Simulation summary

At the r2SCAN level, HfSiC2 in P3m1 (ε_[0001] = -1%, uniaxial) shows a calculated E_gap of 1.6 eV.